Calculated properties

## Cl-covered α-cristobalite SiO2(101) (Cl coverage 4.9 nm⁻²), (cyclopentadienyl)tris(dimethylamido)hafnium adsorbed, 1.63 nm² supercell, gas pressure 10 Pa
transition-state theory on rev-vdW-DF2//r²SCAN+rVV10 results
remark: not checked against measurements
log10(θ) at adsorption-desorption equilibrium for the intact molecule, 250 °C, reactions ignored: -9.9

## pristine (100) surface of TiN, (cyclopentadienyl)tris(dimethylamido)zirconium adsorbed on a full inhibitor layer of aniline (bound by aniline → C6H6N* + ½ H2; 4.5 per nm²), less one molecule per cell,, A = 1.78 nm² per cell
rev-vdW-DF2//r²SCAN+rVV10 results
remark: not checked against measurements
energy change on adsorption of the intact molecule (negative if bound): -0.71 eV

## a-HfO2 slab with 6.7 surface OH per nm², reaction O-H* + LaCp3 → O-La(C5H5)2* + CpH (LaCp3 = tris(cyclopentadienyl)lanthanum) at a full inhibitor layer of aniline (bound by aniline + OH* → C6H6N* + H2O; 4.2 per nm²), A = 1.19 nm² per cell
optB88-vdW//r²SCAN+rVV10 results
remark: not checked against measurements; a surface atom is drawn up, over an unknown barrier; one patch of a glass that a learned potential made
reaction energy before product desorption, relative to the separated reactants: 0.61 eV
ΔE_r for non-interacting reactants going to non-interacting products: 1.22 eV

## clean Ru(0001), reaction HfCp2Me2 → C12H15Hf* + H* (by C-H scission; HfCp2Me2 = bis(cyclopentadienyl)dimethylhafnium) at a full inhibitor layer of trimethoxy(propyl)silane (bound by Si(nPr)(OMe)3 → SiC6H15O3* + ½ H2; 1.9 per nm²), 1.57 nm² supercell, gas pressure 10 Pa
transition-state theory on r²SCAN+rVV10 results
remark: not checked against measurements; an unconfirmed saddle; assumes that the H is carried off; the inhibitors move aside, over an unknown barrier; with estimated vibrations
base-10 logarithm of the per-site net rate in s⁻¹ at 150 °C, assuming no competing reactions: -5.9
base-10 logarithm of the per-site net rate in s⁻¹ at 250 °C, assuming no competing reactions: -5.4
base-10 logarithm of the per-site net rate in s⁻¹ at 350 °C, assuming no competing reactions: -5.1

## bare Cu(111), reaction HfCp(NMe2)3 → C11H22HfN3* + H* (by C-H scission; HfCp(NMe2)3 = (cyclopentadienyl)tris(dimethylamido)hafnium) at a full inhibitor layer of (dimethylamino)dimethyl(octyl)silane (bound by SiMe2(nOct)(NMe2) → SiC12H28N* + ½ H2; 1.3 per nm²), 1.48 nm² cell
optB88-vdW//r²SCAN+rVV10 results
remark: not checked against measurements; a product has no bond to the surface, and might desorb; the inhibitors move aside, over an unknown barrier
reaction energy before product desorption, relative to the separated reactants: 0.18 eV

## clean W(110), reaction Ru(tmm)(CO)3 → C7H5O3Ru* + H* (by C-H scission; Ru(tmm)(CO)3 = tricarbonyl(trimethylenemethane)ruthenium) at a full inhibitor layer of butanethiol (bound by BuSH → C4H9S* + ½ H2; 6.1 per nm²), A = 1.48 nm² per cell
optB88-vdW//r²SCAN+rVV10 results
remark: not checked against measurements; a structure isn't fully relaxed; from a constrained structure, not a true saddle
E_TS relative to the separated reactants: 4.59 eV
reaction barrier from the adsorbed state: 5.01 eV
transition-state energy difference between the inhibited and uninhibited surfaces (inhibited − uninhibited, each at its best site): 9.18 eV